First-principles data

- individual Ru ad-atom on Ru(0001) whose topmost layer has one in four atoms replaced by Sn: DFT-PBEsol (remark: functionals disagree on its spin; the added element's arrangement is assumed) distance to the nearest Ru atom (at the easiest hop's saddle) 2.21 Å, height above the clean surface's outermost atom (at the easiest hop's saddle) 1.39 Å, Bader charge (at the easiest hop's saddle) -0.13 e, magnitude of its Hirshfeld spin moment (at the easiest hop's saddle) 0.00 μB